compound	symmetry	theory	result	measured
CaPaF6	P321	DFT-r2SCAN	density 6.26 g/cm³; energy above competing phases 40 meV/atom; cohesive energy 5.85 eV/atom	-
juangodoyite C2CuNa2O6	#14	r2SCAN+U	density 3.01 g/cm³; energy above competing phases -28 meV/atom	density = 2.984 g/cm³ (juangodoyite, powder, calculated from X-ray cell)
B6Ge2Ni21	#225	DFT-r2SCAN	density 8.59 g/cm³; energy above competing phases -5 meV/atom; cohesive energy 5.16 eV/atom; states at Fermi level 0.56 per eV per atom	-
Ga6La4O15	#46	DFT-r2SCAN	density 5.94 g/cm³; energy above competing phases 12 meV/atom; cohesive energy 5.79 eV/atom	-
orthorhombic Bi2O6W	#29	DFT-r2SCAN	density 9.28 g/cm³; energy above competing phases -44 meV/atom; cohesive energy 5.13 eV/atom	density = 9.5 g/cm³
C3Nb2V	#12	DFT-r2SCAN	density 7.12 g/cm³; energy above competing phases 75 meV/atom; cohesive energy 7.29 eV/atom; states at Fermi level 0.34 per eV per atom	-
B2O6SrTi	#148	r2SCAN+rVV10	density 3.77 g/cm³; energy above competing phases 25 meV/atom; cohesive energy 6.75 eV/atom	-
Br8Mn3Na	#12	r2SCAN+U+rVV10	density 4.24 g/cm³; energy above competing phases 41 meV/atom; states at Fermi level 0.48 per eV per atom	-